{"compound": "Pd2GeSi(1 0 0)", "space_group": "No. 31", "system": "6.9 Å thick film", "method": "PBEsol", "electronic DOS in a window of about ±0.2 eV centered on the Fermi energy [states/eV per atom]": 0.368}
{"compound": "WGeSi", "system": "film with its surfaces parallel to the (100) planes, thickness ~8 Å, Pt replacing the outermost Ge atoms", "method": "PBE", "electronic DOS in a window of about ±0.2 eV centered on the Fermi energy [states/eV per atom]": 0.737}
{"compound": "LaNi2As2(1 0 1)", "space_group": "No. 139", "system": "3.8 Å thick film", "method": "PBEsol", "electronic DOS in a window of about ±0.2 eV centered on the Fermi energy [states/eV per atom]": 0.696}
{"compound": "SrCu2As2(1 0 0)", "space_group": "No. 139", "system": "8.3 Å thick film", "method": "PBEsol", "electronic DOS in a window of about ±0.2 eV centered on the Fermi energy [states/eV per atom]": 0.289}
{"compound": "Cr3GeN", "space_group": "No. 113", "method": "LDA", "remark": "doubtful: the average over energy may be far from the value at the Fermi level itself, and can even change the other way", "electronic DOS in a window of about ±0.2 eV centered on the Fermi energy [states/eV per atom]": 0.942}
{"compound": "TiNbO4", "space_group": "No. 65", "method": "PBEsol", "electronic DOS in a window of about ±0.2 eV centered on the Fermi energy [states/eV per atom]": 0.559}
{"compound": "Hf3CN2", "space_group": "C2/m", "system": "(100) surface, 14.6 Å film", "method": "r2SCAN", "electronic DOS in a window of about ±0.2 eV centered on the Fermi energy [states/eV per atom]": 0.351}
{"compound": "PdNiSi2(1 0 0)", "space_group": "No. 31", "system": "10.2 Å thick film", "method": "PBE", "electronic DOS in a window of about ±0.2 eV centered on the Fermi energy [states/eV per atom]": 0.383}
{"compound": "HfTe2", "space_group": "P-3m1", "method": "PBEsol", "electronic DOS in a window of about ±0.2 eV centered on the Fermi energy [states/eV per atom]": 0.263, "Fermi-surface average of v_F [10⁵ m/s]": 5.150}
{"compound": "TiSb2(1 0 1)", "space_group": "No. 140", "system": "4.3 Å thick film", "method": "PBEsol", "electronic DOS in a window of about ±0.2 eV centered on the Fermi energy [states/eV per atom]": 0.940}
{"compound": "IrV", "system": "(110) film, about 8 Å thick, with Al for the outermost Ir", "method": "PBEsol", "electronic DOS in a window of about ±0.2 eV centered on the Fermi energy [states/eV per atom]": 1.030}
{"compound": "VCoSi(0 1 0)", "space_group": "No. 62", "system": "5.3 Å thick film", "method": "r2SCAN", "electronic DOS in a window of about ±0.2 eV centered on the Fermi energy [states/eV per atom]": 1.274}
{"compound": "MoP(11-20)", "space_group": "No. 187", "system": "9.7 Å thick film", "method": "PBE", "electronic DOS in a window of about ±0.2 eV centered on the Fermi energy [states/eV per atom]": 0.900}
{"compound": "Lu2Pd2In(1 0 0)", "space_group": "No. 127", "system": "7.5 Å thick film", "method": "LDA (VWN)", "remark": "doubtful", "electronic DOS in a window of about ±0.2 eV centered on the Fermi energy [states/eV per atom]": 0.621}
{"compound": "SrCu2O3", "space_group": "Cmmm", "method": "r2SCAN", "electronic DOS in a window of about ±0.2 eV centered on the Fermi energy [states/eV per atom]": 0.297}
{"compound": "Sn4As3(10-11)", "space_group": "No. 166", "system": "3.6 Å thick film", "method": "PBE", "remark": "doubtful", "electronic DOS in a window of about ±0.2 eV centered on the Fermi energy [states/eV per atom]": 0.359}
{"compound": "WCTe", "space_group": "No. 36", "system": "2D sheet, 3L", "method": "PBEsol", "electronic DOS in a window of about ±0.2 eV centered on the Fermi energy [states/eV per atom]": 0.530}
{"compound": "Cs2Rb(0 1 0)", "space_group": "No. 69", "system": "15.1 Å thick film", "method": "PBEsol", "remark": "doubtful", "electronic DOS in a window of about ±0.2 eV centered on the Fermi energy [states/eV per atom]": 1.189}
{"compound": "gamma-CuTi-type TiAg(1 0 0)", "system": "5.7 Å thick film", "method": "LDA", "remark": "doubtful", "electronic DOS in a window of about ±0.2 eV centered on the Fermi energy [states/eV per atom]": 1.110}
{"compound": "NbRh", "system": "film with its surfaces parallel to the (110) planes, ~8 Å thick", "method": "PBEsol", "electronic DOS in a window of about ±0.2 eV centered on the Fermi energy [states/eV per atom]": 1.159}
{"compound": "Pd3Ni(0 0 1)", "space_group": "No. 15", "system": "4.4 Å thick film", "method": "vdW-DF-cx", "electronic DOS in a window of about ±0.2 eV centered on the Fermi energy [states/eV per atom]": 1.693, "spin polarisation in the vicinity of the Fermi level [%]": -66.71, "maximum spin magnetic moment on a single atom [Bohr magnetons]": 0.998}
{"compound": "Mg2Zn", "space_group": "C2/m", "system": "(001) surface, 7.1 Å film", "method": "LDA", "remark": "doubtful: the k-mesh, or the interpolation on it, may be too coarse", "electronic DOS in a window of about ±0.2 eV centered on the Fermi energy [states/eV per atom]": 0.467}
{"compound": "AlIr(11-20)", "space_group": "No. 166", "system": "8.4 Å thick film", "method": "r2SCAN", "remark": "doubtful", "electronic DOS in a window of about ±0.2 eV centered on the Fermi energy [states/eV per atom]": 0.555}
{"compound": "face-centered cubic In(3 1 1)", "system": "9.7 Å thick film", "method": "PBE", "electronic DOS in a window of about ±0.2 eV centered on the Fermi energy [states/eV per atom]": 0.439}